DFT results

We ran r2SCAN meta-GGA on TlGaBi₂ (P4/mmm, no. 123) and found that its near-Fermi-level density of states (DOS, window half-width ≈ 0.2 eV) is 0.414 states/eV per atom. We ran PET-MAD-S 1.6+D3(BJ) (machine-learned potential) on WMoS2Se2 (P-3m1) (-0.5% uniaxial strain along [1-100]) and found that its atomic volume is 19.2 Å^3/atom. We ran DFT-LDA on InGaBSb₃ (P3m1, no. 156) and found that its near-Fermi-level density of states (DOS, window half-width ≈ 0.2 eV) is 0.123 states/eV per atom. When Sb₄SeTe₅ (Cm, no. 8) (external pressure of 4 GPa) is calculated with PBE+D3(BJ), the atomic volume is 27.4 Å^3/atom. When CdHgSe₂ (P-4m2, no. 115) is calculated with HSEsol, the calculated direct band gap is 0.617 eV. We ran DFT (PBE) on titanium aluminum carbide 312 MAX phase (uniaxially strained by +1.5% along [0001]) and found that its atomic volume is 12.9 Å^3/atom. We ran HSE06 hybrid DFT on Na₅MnO₅ (C2/c, no. 15) (magnetic ordering: ferromagnetic) and found that its total magnetic moment per atom is 0.18 μB per atom. We ran DFT (PBEsol) on Co3NiSi8 (Cmmm) (at 10 GPa) and found that its longest Ni bond length in the first coordination shell is 2.293 Å and its volumetric change is -4.624 %. We ran DFT (PBEsol) on GaAlN2 (P3m1) (+1.6% biaxial strain in the (0001) plane) and found that its relative change in the (0001) interplanar spacing is -0.847 %. When GeSi₂O₆ (C222, no. 21) (uniaxially strained by +3% along [001]) is calculated with PET-MAD-S 1.6 (machine-learned potential), the atomic volume is 14.6 Å^3/atom. When Zr2CS2 (I4/mmm) is calculated with r²SCAN+D3(BJ) (remark: doubtful), the atomic volume is 20.7 Å^3/atom. When ScGa₂N₃ (P3m1, no. 156) (same cell size and shape as ScIn₂N₃) is calculated with HSE06 hybrid DFT, the calculated direct band gap is 1.888 eV. We ran DFT (PBE) on BaFe₂PbO₆ (P4/mmm, no. 123) and found that its volumetric mass density is 7.569 g/cc, its average nearest-neighbor distance ⟨dNN⟩ is 2.116 Å, its cell length a is 3.933 Å, its c is 7.832 Å and its ⟨d⟩ from the Ba site to its 12 NNs is 2.800 Å. When Li₂ScYS₄ (C2/m, no. 12) is calculated with MACE-MPA-0 (machine-learned potential), the Hill-averaged shear modulus GH is 29.40 GPa, the Hill-averaged Young's modulus is 73.10 GPa, the Poisson's ratio (Hill) is 0.243, the polycrystalline longitudinal elastic wave velocity vl is 5.398 km/s, the vt (polycrystal) is 3.145 km/s and the Debye characteristic temperature from elastic data is 387.4 K. When a sheet of TaSe2 is calculated with vdW-DF2, the electron work function is 5.69 eV. We ran DFT (PBEsol) on ZrNb5CN5 (P4mm) (-1.6% uniaxial strain along [001]) and found that its cell length a is 3.134 Å, its c is 13.07 Å, its volumetric mass density is 8.248 g/cc, its average nearest-neighbor distance ⟨dNN⟩ is 2.151 Å, its minimum first-shell distance around C is 2.111 Å and its longest C bond length in the first coordination shell is 2.216 Å. When hexagonal titanium diboride is calculated with DFT (PBEsol), the near-Fermi-level density of states (DOS, window half-width ≈ 0.2 eV) is 0.126 states/eV per atom. We ran DFT-LDA on B2 AgGd (Pm-3m) and found that its average Fermi velocity is 3.530 10⁵ m/s and its maximum site-projected spin moment is 6.777 μ_B. We ran HSE06@PBE on BC₂P (Pmm2, no. 25) and found that its calculated energy band gap is 0.98 eV. We ran r2SCAN meta-GGA on RuNi (P4/mmm, no. 123) and found that its atomic volume is 12.1 Å^3/atom. We ran PBE+D3(BJ) on Pb2HgI6 (P3m1) and found that its me* is 0.78 m0. When Na₂CoO₂ (C2/c, no. 15) is calculated with PBE+U, the total magnetic moment per atom is 0.20 μB per atom. When HgBe₂SeTe₂ (I-4m2, no. 119) is calculated with WC (remark: doubtful), the Hill-averaged shear modulus GH is 27.72 GPa, the Hill-averaged Young's modulus is 73.07 GPa, the elastic modulus C11 is 106.0 GPa, the elastic modulus C12 is 37.97 GPa, the elastic modulus C13 is 55.63 GPa and the elastic modulus C33 is 91.43 GPa. When Y2ScAlO6 (P-6m2) (at 1.5 GPa) is calculated with DFT (PBEsol), the static εr is 18.2. When Ga₂AlAs₃ (Imm2, no. 44) (uniaxially strained by +1% along [010]) is calculated with B3LYP, the calculated direct band gap is 1.947 eV. When Sc₂InN₃ (P-3m1, no. 164) is calculated with DFT (PBEsol) (remark: without LO-TO splitting), the maximum zone-center phonon frequency (no LO-TO splitting) is 629 cm⁻¹. When Mo₂VWS₈ (P-6m2, no. 187) is calculated with PBE+D3(BJ), the near-Fermi-level density of states (DOS, window half-width ≈ 0.4 eV) is 0.162 states/eV per atom, the spin polarisation of the electronic states near the Fermi level is -20.73 % and the maximum site-projected spin moment is 0.608 μ_B. When wurtzite gallium arsenide (biaxially strained by -1% in the (10-10) plane) is calculated with GW (G0W0@PBE), the calculated energy band gap is 1.20 eV. In the lab, unstrained GaAs (F-43m) shows a band gap of 1.4 eV (300 K). When copper gallium oxide (P4/mmm, no. 123) is calculated with MACE-MPA-0 (machine-learned potential), the lowest zone-center optical phonon frequency (negative if imaginary) is -213.3 cm⁻¹. We ran vdW-DF-cx on BiSbS3 (R3m) (-1.5% uniaxial strain along [1-100]) and found that its atomic volume is 24.8 Å^3/atom. When body-centered cubic molybdenum is calculated with WC, the near-Fermi-level density of states (DOS, window half-width ≈ 0.2 eV) is 0.615 states/eV per atom and the average Fermi velocity is 8.076 10⁵ m/s. We ran DFT (PBEsol) on In2Ga2P3As (R3m) (-3% uniaxial strain along [0001]) (remark: doubtful: the gap is so narrow that the bands may be inverted) and found that its harmonic mean of the directional hole effective masses is 0.135 m0.